DFT results

At the r²SCAN level, Sr3SeTe2 [P-3m1] shows an electron effective mass m* of 0.37 m_0.

At the EAM (force field) level, Al4CuCo [No. 166] shows a second-order elastic constant C11 of 102.4 GPa, a second-order elastic constant C12 of 92.95 GPa, a second-order elastic constant C13 of 102.6 GPa, a second-order elastic constant C33 of 99.85 GPa and a second-order elastic constant C44 of 12.60 GPa.